First-principles data

bare (0001) β-Si3N4, C atom (bonded to 3 H and N; one of 2 alike) of intact adsorbed HNMe2, θ = 0.67 nm⁻² by r²SCAN on r²SCAN+rVV10 geometries (remark: the surface is metastable, as it has a lower form) → C Bader charge (ground state) 0.22 e, atoms-in-molecules (AIM) charge on C with the core vacancy present and its charge counted -0.78 e, gain in QTAIM electron population of the adsorbate due to the core hole (exaggerates the charge transfer) 0.16
the gas-phase reaction Sc(vinyl)3 → ScH(vinyl)2 + C2H2 by r²SCAN-D4//PBE0-D3(BJ) (remark: not checked against measurements) → ΔH_rxn at 298 K 210.5 kJ mol⁻¹
Ru(0001)-(2×2)-O (0.25 ML, hcp sites), reaction HfCl4 → HfCl3* + Cl*, 1.01 nm² periodic slab, gas held at 10 Pa by transition-state theory on optB88-vdW//r²SCAN+rVV10 (remark: r2SCAN+rVV10 missed its lab check on sticking probabilities; the product can fall back, so it assumes a further step that takes 1 s) → log10 of the net rate per site in s⁻¹ at 150 °C, for this reaction in the absence of competing ones -1.0, log10 of the net rate per site in s⁻¹ at 250 °C, for this reaction in the absence of competing ones -0.8, log10 of the net rate per site in s⁻¹ at 350 °C, for this reaction in the absence of competing ones -0.7, log10 of the net rate per site in s⁻¹ at 450 °C, for this reaction in the absence of competing ones -0.6
amorphous InGaZnO4 surface with an OH density of 6.9 nm⁻², HfCl4 adsorbed on a full inhibitor layer of (dimethylamino)trimethylsilane (bound by SiMe3(NMe2) + H* → SiC3H9* + C2H7N; 3.4 per nm²), less one molecule per cell,, simulation cell cross-section 1.16 nm² by ωB97M-V//r²SCAN+rVV10 (remark: not checked against measurements; it binds more strongly between the inhibitors; one patch of a glass that a learned potential made; the slab has a lower form) → non-dissociative adsorption energy (negative if bound) -0.56 eV
diamond cubic Si (Fd-3m), Ag on Si's site next to interstitial H, net spin 1 μB at charge +1 and 2 μB at charge 0 by r²SCAN + one-dimensional multiphonon theory with HSE06 coupling (remark: the spin is unsure; the carrier changes its orbital on the way; from an extrapolated curve; such values missed their lab check badly, and real capture can be far faster) → hole capture cross section by direct multiphonon emission at 300 K for the defect in charge state 0 2.6e-14 cm²
reaction H2* + Cl* → HCl* + H* on Si-terminated hexagonal MoSi2(10-11) by rev-vdW-DF2 (remark: not checked against measurements) → ΔEr (each adsorbed species calculated separately) 0.69 eV
hydrogenated amorphous silicon nitride (SiN:H) with 20% H (modelled as Si44N62H26), reaction Si-H + CH3OH → Si-OCH3 + H2 of one molecule with one Si-H bond, at one 1.48 Å bond picked for a low transition state, with the attacked Si bonded to 1 H and 3 N, and the leaving H to 1 Si by PBE0-D3(BJ) on r²SCAN+rVV10 geometries (remark: not checked against measurements; the glass is a bond-switching model) → initial-state energy (molecule next to the bond) referenced to the free gas and the bare glass -0.84 eV
wurtzite AlN with Ge on 6.25% of the cation sites and compensating vacancies on 2.08% of the cation sites, stress-free, one quasi-random Al44Ge3N48 cell, lowest unconstrained path found for polarization reversal in 48 formula units by DFT-PBEsol (remark: not checked against measurements) → polarisation switching barrier 78.6 meV per formula unit
Cu2O(100) with bridging OH at an areal density of 5.6/nm², standing in for copper's native oxide, inhibitor layer of butanal (bound by butanal → C4H8O*), 1.43 nm² supercell, coverage of 0.7 molecules/nm² by r²SCAN+rVV10 (remark: sensitive to the site; this layer may not form) → highest occupied level of the slab relative to vacuum -4.05 eV, conduction band minimum of the slab relative to vacuum -2.91 eV
the transition state for diffusion of O into the Al-terminated Al3Ti(110) surface, the most weakly bound atom of an adsorbed layer of 5.7 O atoms/nm² (4 per cell), with the others left on the surface, between its most stable site on the surface and that up to 2.15 Å deep by rev-vdW-DF2 (remark: the saddle leads to a state with another adatom moved) → height of the oxygen atom over the uppermost atoms of the pristine surface 0.24 angstrom, shortest d(O–Al) 1.81 angstrom, distance d_O–O to the nearest neighbouring O of the overlayer 2.54 angstrom, partial charge on O from Bader analysis -1.70 e
shorted capacitor of wurtzite Al0.67Sc0.33N (0001) on Ti-ended TiN(111) and under Al(111), 8 cation planes thick, ordered alloy with zigzag chains of the rarer cation, rock-salt TiN and fcc Al strained to fit the film, abrupt single-domain model, at the bottom electrode by LDA on r²SCAN+rVV10 geometries (remark: the same calculation in r2SCAN+rVV10 missed its lab check; the bottom electrode is strained by up to 5.6%; an electrode reconstructed; includes any change in the interface's bonding) → change in electron Schottky barrier height on polarization reversal (P away from minus toward the electrode) -1.04 eV
amorphous SiOCN with 11% H (modelled as Si40O40N18C10H14), reaction Si-O + NH3 → Si-NH2 + H-O of one molecule with one Si-O bond, at one 1.64 Å bond picked as typical, with the attacked Si bonded to 4 O, and the leaving O to 2 Si at an angle of 114° to the bond by r²SCAN+rVV10 (remark: the glass is a bond-switching model) → zero-point contribution to the precursor-state energy (referenced to the gas-phase molecule and pristine glass) 0.17 eV, ZPVE contribution to the reaction energy ΔEr (w.r.t. the gas-phase reactant and guest-free glass) 0.09 eV